DFT results

[AM05] Mg14ZrAl in Amm2, Pb substituting for Mg (site 5 of 7), 1 in 28 (remark: doubtful: it includes the strain energy of another functional's geometry): substitution energy E_sub = -0.21 eV
[DFT (PBEsol)] MoRu2Al, (110)-cut slab, ca. 8 Å thick, outermost ruthenium exchanged for platinum: average nearest-neighbor distance ⟨d_NN⟩ = 2.509 Å, thickness between the outermost atoms = 6.965 Å, separation between a replacement atom and the closest atom in the rest of the thin film = 2.478 Å